Compound & Symmetry & System & Functional & Result \\
\hline
GaMgLa & P$\bar{6}$2m, No. 189 & - & r2SCAN+rVV10 & formation energy from the elements -0.54 eV atom⁻¹ \\
AuAgF$_4$ & I4/mcm, No. 140 & (100)-oriented surface & r²SCAN & ionisation energy 7.28 eV \\
Ba1 P2 Sr1 Zn1 & Cmc21, orthorhombic & - & TASK & computed energy difference ΔE$_g$ between the smallest direct and fundamental band gaps in TASK 0.26 eV \\
GeAs$_4$Te$_7$ & P$\bar{3}$m1, No. 164 & - & vdW-DF-cx & computed smallest valence-to-conduction band separation at the same k-point 0.19 eV \\